| Compound | Space group | Case | Method | Result |
|---|---|---|---|---|
| ZnAgCaSi2 | I-4m2, tetragonal | +3% biaxial strain in the (001) plane, other dimensions held | r2SCAN meta-GGA | lowest ω_opt(Γ) (< 0 if imaginary) 72.91 cm^-1 |
| Sn2NbHfS4Se4 | P-1, triclinic | - | HSE06+D3(BJ) | density of states within about 0.4 eV of the Fermi energy 0.170 states/eV per atom |